Simulation summary

orthorhombic RuPtCu2Al8 in C222, under biaxial strain of -2.25% in the (001) plane by DFT-PBEsol => N(E) within ~0.4 eV of EF 0.408 states/eV per atom, strain energy Es 11.09 meV per atom, half-trace of the in-plane stress tensor (compression negative) -5.591 GPa
orthorhombic Ti4V3MoN4 in Pmm2 by DFT (LDA) => N(E) within ~0.4 eV of EF 0.685 states/eV per atom
spinel MnNi2O4 by DFT-PBEsol (remark: not the ground state) => N(E) within ~0.4 eV of EF 0.968 states/eV per atom, spin polarisation of the electronic states near the Fermi level -5.59 %, largest atomic spin magnetic moment 0.301 μ_B
HfMoSi4 in Cmme by DFT-r2SCAN (remark: doubtful) => N(E) within ~0.4 eV of EF 0.275 states/eV per atom
monoclinic HfZr2TaSe8 in P2/m by optB88-vdW => N(E) within ~0.4 eV of EF 0.284 states/eV per atom
monoclinic Mo2SeTe3 in Pm, under biaxial strain of -1% in the (001) plane by rev-vdW-DF2 => N(E) within ~0.4 eV of EF 0.345 states/eV per atom, strain energy Es 2.168 meV per atom, half-trace of the in-plane stress tensor (compression negative) -1.427 GPa
monoclinic VIrS4 in P21/c, at p = 5 GPa by DFT-PBEsol => N(E) within ~0.4 eV of EF 0.479 states/eV per atom, spin polarisation of the electronic states near the Fermi level 5.69 %, largest atomic spin magnetic moment 1.333 μ_B
trigonal ZrTi3S4Se4 in P3m1 by DFT-PBEsol => N(E) within ~0.4 eV of EF 0.280 states/eV per atom
LiTi8O13 in R-3, at 2 GPa by DFT-PBE => N(E) within ~0.4 eV of EF 0.290 states/eV per atom
Fe2Si5 in P4/mmm by DFT-PBE => N(E) within ~0.4 eV of EF 0.394 states/eV per atom
MoAl12 in Im-3, +0.75% shear strain between [110] and [001] by DFT-PBE => N(E) within ~0.4 eV of EF 0.317 states/eV per atom
tetragonal ScZn2 in I41/amd by DFT-PBEsol => N(E) within ~0.4 eV of EF 0.646 states/eV per atom